| compound | space group | theory | film k at 248 nm | film n at 248 nm |
|---|---|---|---|---|
| AgBi₈Cu₇O₈Se₂S₆ | No. 6 | r²SCAN+rVV10 with the gap of HSE06, with independent particles | 1.61 | 2.82 |